Computed values

At the r2SCAN level, a freestanding nanowire (growth direction [100], diameter 0.48 nm) of AlOs (Pm3̄m, No. 221) (4 atoms per repeat, as Al2Os2) (remark: this method missed its lab check on elements' work functions) shows a WF of 4.14 eV. At the r2SCAN level, a freestanding 1.14 nm thick membrane with (110) surface orientation, made of WSi₂ (I4/mmm, No. 139) (5 atomic layers, with 5.6 F atoms/nm² adsorbed in an ordered layer on the top face) (remark: this method missed its lab check on elements' work functions; magnetic here, unlike the bulk, perhaps spuriously) shows a work function Φ averaged over both faces of 5.19 eV. At the r2SCAN level, a freestanding 1.68 nm thick membrane with (100) surface orientation, made of PdSi (Pnma, No. 62) (24 atomic layers, both faces Si-terminated and cut 0.97 Å above the next Pd layer) (remark: this method missed its lab check on elements' work functions) shows a WF of 5.01 eV. According to rev-vdW-DF2, surface-bound SiCl on the (100) facet of rhodium (1.16 nm² cell) has a work function at a coverage of 8.6 per nm² of 5.57 eV, a q_Bader per adsorbate (average, 8.6 nm⁻²) of 0.73 e, a work function at a coverage of 10.3 per nm² of 5.28 eV and a q_Bader per adsorbate (average, 10.3 nm⁻²) of 0.79 e.